Calculated properties

one Al adatom on free-standing monolayer 1H-MoS2 with a 21.8° pentagon-heptagon tilt boundary containing Mo-Mo bonds, at the first-order saddle point of the penetration path by r²SCAN+rVV10 (remark: the top is a crossing of two electronic states) → distance from the sheet's mid-plane 1.96 Å, Bader charge of Al 1.71 e, Hirshfeld moment of Al 0.28 μB, net spin moment 1 μB, shortest Al-S distance 2.30 Å, shortest Al-Mo distance 2.73 Å
gas-phase dissociation AlCl2(hfac) → AlCl2 + hfac, hfac: hexafluoroacetylacetonato by r²SCAN-D4//ωB97X-D3(BJ) (remark: not checked against measurements) → bond dissociation energy at 0 K 5.80 eV
bare AlN (10-10) substrate, Al atom (in CH3AlCl; bonded to C and Cl, and to 2 N and Al of the surface) of reacted AlMe2Cl (split into CH3AlCl (on Al and N) and CH3 (on Al)), coverage = 1.08/nm2 by r²SCAN ΔSCF on r²SCAN+rVV10 geometries (remark: its lab check passed, but had no case like this; its calibration, in a metal, may not carry over; other products may be lower) → core-level Al 2p3/2 binding energy (from the vacuum level of the adsorbate-free surface, calibrated to one measured line) 78.87 eV
SiC (space group P63mc), interstitial H at the C core of the Frank partial of vacancy type, 4H polytype, Burgers vector 1/4[0001], line along ⟨11-20⟩, fault plane (0001), lowest core structure found, one defect per 12.3 Å of line by HSE06 on r²SCAN geometries (remark: not checked against measurements) → most stable charge state (at the core, Fermi level at mid-gap) 0.00 e, most stable charge state (in the bulk, Fermi level at mid-gap) 1 e, transition level above the bulk valence band (+1/0, at the core) 1.53 eV, transition level above the bulk valence band (+1/-1, in the bulk) 1.77 eV
Ge(100)-(2×1) with coadsorbed OH and H (one pair per dimer, all OH along one edge of the dimer row), band of the antisymmetric C-H stretch of CH2 bonded to C and N (2 modes per cell) at the reacting site after the step O-H* + Hf(NEtMe)4 → O-Hf(NEtMe)3* + HNEtMe, cell area 1.3 nm² by r²SCAN+rVV10 (remark: the product may have lower forms) → harmonic wavenumber (intensity-weighted mean) 2932 cm-1, anharmonic wavenumber (Morse estimate) 2793 cm-1, harmonic wavenumber with D in place of H 2173 cm-1
amorphous HfSiO4, reaction Si-O + H2 → Si-H + H-O of one molecule with one Si-O bond, at one 1.6 Å bond picked for a low product, with the attacked Si bonded to 4 O, and the leaving O to 2 Si at an angle of 130° to the bond by PBE0-D3(BJ) on r²SCAN+rVV10 geometries (remark: a learned potential made the glass; the attacked bond doesn't fully break) → calculated gap of the cell at Γ (at the transition state) 6.81 eV, calculated gap of the cell at Γ (in the product) 6.87 eV
interstitial oxygen in amorphous indium gallium oxide (In:Ga = 1:2), at a site where it rests at charge 0 as a peroxide ion, with O bonded to Ga at 1.82 Å, and O bonded to Ga at 1.81 Å, Ga at 2.22 Å, Fermi level at the conduction band minimum, against ½O2 by HISS (remark: a learned potential made the glass; not checked against measurements, and a related check on crystals missed; one site in one model; includes a lasting rearrangement of the glass) → formation energy (charge -2) -2.80 eV
transition-state structure for vapor-phase formation of HOSiH2OSiH2OSiH2F from HF and cyclo-(OSiH2OSiH2OSiH2), singlet path; second reactant: a molecular model of a siloxane ring of three Si; surface modeled: silica by ωB97X-D3(BJ) → Si-F distance (forming bond) 1.93 Å, Si-F Mayer bond order (forming bond) 0.58
the gas-phase dissociation SiBr(OMe) → Si(OMe) + Br by CCSD(T)//ωB97X-D3(BJ) (remark: not checked against measurements) → bond dissociation energy at 0 K 3.90 eV
gas-phase dissociation AlMe2(nBu) → AlMe(nBu) + CH3 by PBE0-D3(BJ)//ωB97X-D3(BJ) (remark: not checked against measurements) → bond dissociation energy at 0 K 3.39 eV
one palladium atom on an unsupported, defect-free monolayer of 1H-WSe2 by rev-vdW-DF2 on r²SCAN+rVV10 geometries (remark: not checked against measurements) → barrier to pass through the sheet from where it lands 3.73 eV
Pca2₁ HfO2 with 3.12% Gd on cation sites and 1.56% F on anion sites, relaxed lattice parameters and positions (zero stress), one Hf31GdO63F SQS, no configurational averaging by r²SCAN+rVV10 → density 10.450 g/cm³, effective polar phonon frequency 308 cm-1
low-density amorphous InGaZnO4 (5.53 g/cm³), H atom (neighbours Zn at 1.68 Å (which has 4 O), Zn at 1.88 Å (4 O), Zn at 2.06 Å (4 O); nearest O at 2.52 and 2.55 Å) at interstitial H (charge -1; as H on metal; nearest metals Zn at 1.7 Å, Zn at 1.9 Å, Zn at 2.1 Å, Ga at 2.7 Å and Zn at 2.7 Å) by HSE06 on r²SCAN geometries (remark: such values missed their lab check, which had only other elements; a learned potential made the glass; usually not the lowest form at this charge) → quadrupole coupling C_Q of ²H 0.041 MHz, field-gradient asymmetry η 0.69
gaseous IrCl4, name: iridium tetrachloride by CCSD(T)//ωB97X-D3(BJ) (remark: not checked against measurements) → vertical ionization energy 10.84 eV, adiabatic ionization energy 9.37 eV, vertical electron affinity 4.49 eV, adiabatic electron affinity 4.65 eV, anion vertical detachment energy 4.73 eV
the reaction cyclo[C(C(C)(CH3))CCC(CH)CHCH]* + O* → cyclo[C(C(C)(CH3))CCC(C)CHCH]* + OH* on Ru(0001) by RPBE//rev-vdW-DF2 → activation barrier from the separately adsorbed reactants 1.69 eV
isolated Cu adatom on Cu(100) with in-surface Mo at a concentration of 1/4 ML by transition-state theory on PBEsol (remark: not checked against measurements; the added element's arrangement is assumed) → rate per path of hopping in the easiest direction (25 °C) 1400 s⁻¹, rate per path of hopping in the easiest direction (100 °C) 110000 s⁻¹, rate per path of hopping in the easiest direction (250 °C) 1.6e+07 s⁻¹, rate per path of hopping in the easiest direction (400 °C) 2.5e+08 s⁻¹